Computed values

compound	case	functional	effective coordination number of hydrogen	mean interatomic distance from H to its bonded neighbors [Å]
polar orthorhombic (Pca21) ZrO2 with N on 3.12% of the anion sites and H on 3.12% of the anion sites	Zr$_{32}$O$_{60}$N$_2$H$_2$ supercell, zero stress	r²SCAN+rVV10	2.9	2.206